DFT results

MgZnO2 (Pmc21), interstitial N, an ordered alloy by DFT (r2SCAN) => nearest-neighbor N-O distance (charge state +3) 1.25 Å, nearest-neighbor N-O distance (charge state +2) 1.31 Å, nearest-neighbor N-O distance (charge state +1) 1.28 Å, nearest-neighbor N-O distance (charge state 0) 1.37 Å